First-principles data

monoclinic ZrTa7C4 (Pm, #6) was studied in SCAN, where its DOS within ~0.4 eV of EF equals 0.436 states/eV per atom.